{"formula": "a Si vacancy with added 4 H near the interface of HfO2/SiO2 on Si0.75Ge0.25(001) strained to Si", "case": "3.1 Å into the Si0.75Ge0.25 from interface 1, the upper (001) face of Si0.75Ge0.25 against SiO2", "xc": "HISS", "remark": "one site in one model; a nearby site is lower; a lower state of another sort isn't counted; not checked against measurements", "energy gained on binding 4 isolated hydrogen atoms, Fermi level at mid-gap of Si₀.₇₅Ge₀.₂₅ [eV]": 13.01}